First-principles data

Crystal, Symmetry, Case, Functional, Remark, Result
reaction NH3* + I* → NH2* + HI* on Si-terminated CoSi2(111), -, -, optB88-vdW//rev-vdW-DF2, not checked against measurements, ΔE_rxn (species adsorbed separately) 1.03 eV
isolated slab with 6 metal-atom layers built from bulk P42/nmc Hf0.5Zr0.5O2 in the (001) orientation, -, "Miller indices referred to a 3.6 × 3.6 × 5.2 Å cell, alternating Hf and Zr planes, 3 H2O adsorbed per 26 Å² cell on each surface", one-shot HSE06 on r2SCAN+rVV10 orbitals and geometries, "the same calculation in r2SCAN+rVV10 missed its lab check; the film left that phase as it relaxed, and what it became depends on the search", E_ads per H2O on the clean slab (negative if exothermic) -0.932 eV
amorphous TiO2 surface with an OH density of 4.1 nm⁻², -, "reaction [C4H11O3P]* + Ru(tmm)(CO)3 → [C4H11O3P]Ru(tmm)(CO)2* + CO (Ru(tmm)(CO)3 = tricarbonyl(trimethylenemethane)ruthenium) at a full inhibitor layer of butylphosphonic acid (bound by BuPO3H2 + OH* → PC4H10O3* + H2O; 3.4 per nm²), A = 1.46 nm² per cell", rev-vdW-DF2//r2SCAN+rVV10, not checked against measurements; one patch of a glass that a learned potential made; the separated products may be too high, "overall reaction energy, separated reactants to separated products 0.92 eV"
NbSi2, P6422, "(10-12) surface, outer planes as cut: Nb/Nb/Si/Si at depths of 0.0/0.4/0.5/0.8 Å", rev-vdW-DF2, not checked against measurements, surface energy (at mid-range chemical potentials) 2.89 J m-2; surface energy (Si-poor limit) 2.83 J m-2; surface energy (Si-rich limit) 2.95 J m-2